Simulation summary

Ru(acac)2(CO)₂* → Ru(acac)(CO)₂* + acac* step on Ru(101̄5) with 5.9 Si per 100 Å² preadsorbed, 1.69 nm² cell, acac: acetylacetonate
functional: harmonic transition-state theory on RPBE//rev-vdW-DF2
remark: DFT didn't follow the whole path; may be too fast, as any rise to the separated fragments isn't counted
log10 of the reaction probability per collision from the gas (300 °C): -20.3

fluorinated monoclinic HfO2(001), with 7.6 bridging F per nm², C atom (bonded to O and 2 C, and to O of the surface) of intact adsorbed hexafluoroacetylacetone (enol), coverage 0.95 per nm²
functional: r2SCAN+rVV10
remark: one of several forms of this termination; the surface is metastable, as it has a lower form; at best metastable, as a reacted form is lower
bond length C-O: 1.39 Å
shortest bond length C-C: 1.49 Å
longest bond length C-C: 1.55 Å
bond length C-O (to the surface): 1.45 Å
height above the adsorbate-free surface's top heavy atom: 1.3 Å